Computed values

Compound, Symmetry, System, Functional, Remark, Result
K2Mn3S4, "P2/c, monoclinic", -, TM, not the ground state, highest spin magnetic moment among all atomic sites 4.323 μ_B
O2Sn3Sr9, "P-3m1, trigonal", -, GGA-PBEsol, -, E_form -1.23 eV per atom
Al3CoSc4, "P4/mmm, tetragonal", "Ru at the Co position (Ru_Co), 1 in 4", GGA-PBEsol, -, electronic density of states near the Fermi level (within about 0.4 eV) 0.505 states/eV per atom; spin polarization around the Fermi energy 4.94 %; net μ_spin per cell 1.567 μ_B; highest spin magnetic moment among all atomic sites 0.706 μ_B
HfN2Zn, "P3m1, trigonal", "(11-20) surface, 8.1 Å film", HSE06, -, VBM depth below vacuum 4.88 eV
Y2Ir4GeSi3, P-4m2, "neutral Ir vacancy (site 1 of 3), 30-atom cell", r²SCAN, -, electronic density of states near the Fermi level (within about 0.4 eV) 0.460 states/eV per atom
Ge11Sn, "R3, rhombohedral", "Si at the Sn position (Si_Sn), 1 in 4", r²SCAN+SOC, doubtful: it includes the strain energy of another functional's geometry, substitution energy -0.14 eV
Ga2HfPd4Sc, "P-6m2, hexagonal", "W at the Hf position (W_Hf), 1 in 4", HSE06, -, substitution energy 3.67 eV
PdPt, "P-6m2, hexagonal", "(11-20) surface, 12.2 Å film", HSE12, -, theoretical bandgap 0.00 eV
IrSe2Zr6, "P-62m, hexagonal", -, r²SCAN, -, electronic density of states near the Fermi level (within about 0.4 eV) 0.607 states/eV per atom
FrK2H3, P-3m1, "(11-20) surface, 8.3 Å film", HSE06, -, theoretical bandgap 3.05 eV
La2Mg2NSb2, "I4/mmm, tetragonal", "(001) surface, 8.0 Å film", LDA, -, electronic density of states near the Fermi level (within about 0.2 eV) 0.336 states/eV per atom
MgCd3Zn2O6, Pm, "In substituting for Mg, 1 in 4", SevenNet-0 (machine-learned potential), -, substitution energy 2.04 eV